DFT results

rock-salt ThN [Fm-3m] was studied in DFT (r2SCAN), where its density equals 11.83 g/cm³, its cohesive energy equals 7.09 eV/atom and its states at Fermi level equals 0.51 per eV per atom. When it is measured, the density is 11.9 g/cm³ and the cohesive energy is 1426 kJ/mol, or 7.39 eV per atom (heats of formation).
Within DFT (r2SCAN), ordered Hf0.25Zr0.75N [Pm-3m] is found to have a density of 8.85 g/cm³, an energy above competing phases of 40 meV/atom, a cohesive energy of 7.25 eV/atom and a states at Fermi level of 0.32 per eV per atom.